Task: estimate the rMS-RPBEl result for NpCo2Si2 (space group I4/mmm) (remark: not the ground state).
Answer: net magnetic moment μ 0.74 Bohr magnetons per atom

Task: estimate the r²SCAN result for tetragonal Cu5Ru3Ti8 (space group P4mm, tetragonal).
Answer: near-Fermi-level density of states (DOS, window half-width ≈ 0.4 eV) 0.965 states/eV per atom, Voigt–Reuss–Hill shear modulus 61.29 GPa, modulus of elasticity (Hill average) 162.7 GPa, elastic stiffness constant C11 255.0 GPa, elastic stiffness constant C12 88.88 GPa and elastic stiffness constant C13 132.0 GPa

Task: estimate the vdW-DF-C09 result for trigonal Pb2Cd2SSe3 (space group P3m1, trigonal).
Answer: volume 32.1 Å3/atom

Experiment gives unstrained Zn2SiO4 (willemite, R-3) a band gap of 5.4 eV.
Q: What does r²SCAN give for Zn2SiO4-V (space group Imma) (-3.6% biaxial strain in the (100) plane)?
A: The theoretical energy gap is 3.22 eV.

Task: estimate the r²SCAN result for VRu8 (space group I4/mmm) (on the lattice of VNi8).
Answer: near-Fermi-level density of states (DOS, window half-width ≈ 0.2 eV) 0.795 states/eV per atom

Q: What does r2SCAN+D3(BJ)-ATM give for rhombohedral BiBa4O6 (space group R-3c, rhombohedral) (+1.2% equibiaxial strain in (10-10))?
A: The near-Fermi-level density of states (DOS, window half-width ≈ 0.4 eV) is 0.235 states/eV per atom.

Task: estimate the PET-OMAD-S (machine-learned potential) result for tetragonal PbRb2Br2I2 (space group I4/mmm, tetragonal).
Answer: volume 44.6 Å3/atom

Q: What does rSCAN give for trigonal VBaNaF6 (space group P312, trigonal)?
A: The maximum atom-resolved spin moment is 1.821 Bohr magnetons.